{"formula": "4H-SiC", "case": "Sc-for-Si substitution complexed with a vacant C site, 4H polytype, charge 0, spin 1/2, on the hexagonal site of C and the quasi-cubic site of Si, about Cs symmetry, nucleus: Si with 4 C at 1.88 to 1.91 Å, 3.0 Å from the atom with the most spin", "xc": "DD-PBE0 on HSE06 geometries", "remark": "the isotropic part lacks core polarization", "isotropic ²⁹Si hyperfine coupling a [MHz]": -29.8, "axial ²⁹Si hyperfine coupling b (A∥ = a + 2b) [MHz]": -3.36}